Calculated properties

PtSe2, sheet by PBEsol -> ionization energy 5.7 eV